Computed values

According to r²SCAN, ScPdAg2 in F-43m has a volume per atom of 17.5 A^3/atom.

According to r²SCAN, Ca2 Pt4 Sn3 Zn1 in P-4m2, tetragonal has an unscreened Drude plasma energy of 4.59 eV, a smallest eigenvalue of the unscreened plasma frequency tensor of 3.20 eV, a lowest plasmon energy ħω_pl of 12.64 eV, a Q_LSP (−ε′/ε″) at 633 nm of 0.97, a fraction of incident sunlight absorbed by an opaque specimen of 35 % and a T_vis of a 10 nm film of 42 %.

At the r²SCAN level, Mo1 Nb4 Ta3 in P4/mmm, tetragonal shows a Fermi-level DOS including spin-orbit effects of 1.21 per eV per atom.

According to r2SCAN+U, Co4InO8 in Cm has a formation energy per atom of -1.20 eV atom⁻¹.

At the r2SCAN+rVV10 level, C₂H₁₂MoN₆O₄ in P2₁/m, monoclinic shows a splitting of the top two valence bands of 0.00 eV.

At the r²SCAN level, Au2 Ge1 In1 in Pmmn, orthorhombic shows a formation energy per atom of -0.10 eV atom⁻¹.

At the HSE06 level, Fe3(O2)4(PO4)2 in P-1 shows a calculated Eg^dir of 2.49 eV.

According to r²SCAN, Ru1 S1 Sb1 in P2₁/c, monoclinic has a ∂Eg/∂p of 7.3 meV/GPa, a calculated ∂Eg/∂(ln V) of -1.04 eV, a calculated slope of the minimum direct gap vs. ln(V/V0) of -2.43 eV and an inverse volume compressibility of 143 GPa.

According to r²SCAN, Sr2BiSbO6 in Pn-3 has a formation energy per atom of -2.20 eV atom⁻¹.

According to r²SCAN, Al2 La1 Pd3 in Cmcm, orthorhombic has a reflectivity (450 nm) of 48 %, a reflectivity (550 nm) of 55 %, a reflectivity (633 nm) of 62 % and a reflectivity (650 nm) of 62 %.

At the r²SCAN level, Ca2Rh4Sb3As in P-4m2 shows a ρλ along the worst axis of 74.8 ×10⁻¹⁶ Ω m².

At the r²SCAN level, Ge1 In5 La6 in Cmmm, orthorhombic shows a 5p-projected electron count per In site in the occupied bands of 1.9, a normalized first moment of the occupied In 5p projected density of states about EF of -1.51 eV, a 4s-projected electron count per Ge site in the occupied bands of 1.4, a normalized first moment of the occupied Ge 4s projected density of states about EF of -8.04 eV, a 4p-projected electron count per Ge site in the occupied bands of 2.8 and a normalized first moment of the occupied Ge 4p projected density of states about EF of -1.82 eV.

According to HSE06, Na3PaNp3S8 in R-3m has a calculated bandgap energy of 1.46 eV.

At the r²SCAN level, Sc2HfSe4 in Cmmm shows a shear modulus μ of 45.4 GPa, an E-modulus of 111 GPa, a Poisson's ratio σ of 0.22, a density ρ of 6.16 g/cm3, an inverse volume compressibility of 67.1 GPa and an AU of 0.49.

According to HSE06, C₈H₉Cl₂NO₄ in P-1, triclinic has a calculated bandgap energy of 2.28 eV.

According to r²SCAN, Co2 Na5 S5 in I4mm, tetragonal has an avg. Bader vol. (Na) of 9.9 Å3, an avg. Bader vol. (Co) of 12.5 Å3 and an avg. Bader vol. (S) of 34.7 Å3.

According to r2SCAN shifted to the HSE06 gap, Al2 O7 Te2 in C2/c, monoclinic has a principal refractive index at 589 nm (axis inclined 39° to c) of 1.78, a b-axis refractive index at 589 nm of 1.90 and a n (λ = 589 nm, E at 33° to a) of 2.05.

At the HSE06 level, CaFeP2O7 in P21/c shows a calculated Eg^dir of 4.15 eV.

According to r²SCAN, V4MnRh5 in P4/mmm has a manganese electric field gradient (Vzz) of -0.95 ×10²¹ V/m², an electric field gradient asymmetry η at the manganese nucleus of 0.00, a size of the Mn NMR quadrupolar coupling CQ of 7.60 MHz and a highest NQR transition frequency for Mn of 2.28 MHz.

According to HSE06, Cs1 I6 U1 in R-3, rhombohedral has a calculated bandgap energy of 1.87 eV.

At the r²SCAN level, Co1 Ta1 Zn1 in Cmcm, orthorhombic shows an average interband contribution to Im(ε) in the 800–2500 nm range of 31.

At the r²SCAN level, Be1 Cd1 P4 Sn2 in I-4, tetragonal shows a normalized first moment of the occupied P 3p projected density of states about the VBM of -2.81 eV.

According to r2SCAN+U, Ca3Cu2O4Cl2 in I4/mmm has a 3d-projected electron count per Cu site in the occupied bands of 9.2, a normalized first moment of the occupied Cu 3d projected density of states about the VBM of -3.88 eV, a 2p-projected electron count per O site in the occupied bands of 5.3, a normalized first moment of the occupied O 2p projected density of states about the VBM of -2.69 eV, a 3p-projected electron count per Cl site in the occupied bands of 5.7 and a normalized first moment of the occupied Cl 3p projected density of states about the VBM of -3.19 eV.

According to r²SCAN, Fe3 Zn1 in Cmmm, orthorhombic has an ε′(633 nm) of -5.9 and a dielectric loss factor ε″ at 633 nm wavelength of 24.